## diamond-cubic germanium in Fd-3m, As_{Ge}-C_{Ge}
r2SCAN meta-GGA results
lowest energy found relative to the nearest-neighbour configuration for defects 4.01 Å apart in charge state +1: -0.38 eV
lowest energy found relative to the nearest-neighbour configuration for defects 4.71 Å apart in charge state +1: -0.41 eV
lowest energy found relative to the nearest-neighbour configuration for defects 5.68 Å apart in charge state +1: -0.39 eV